compound & system & functional & remark & absolute IR intensity A per cell (E-field perpendicular to the surface) [km/mol] \\
\hline
(101) surface of α-cristobalite SiO₂ with 4.9 Q³ silanols/nm² & band of the symmetric In-C stretch of CH3 bonded to In (one mode per cell) at the reacting site after the step O-H* + InMe3 → O-InMe2* + CH4, cell area 1.6 nm² & DFT (PBEsol) & not checked against measurements; the product may have lower forms & 4.9 \\
p(2×2) buckled-dimer reconstruction of clean Si(100) & band of the twist of CH2 bonded to C and N (mixed with the wag of CH2 bonded to C and N; 4 modes per cell) at the reacting site after the step Hf(NEtMe)4 → Hf(NEtMe)3* + NEtMe*, cell area 1.2 nm² & r2SCAN+rVV10 & not checked against measurements; this method's intensities are noisy on Si and Ge, and weak ones by twofold or more; the product may have lower forms & 1.2 \\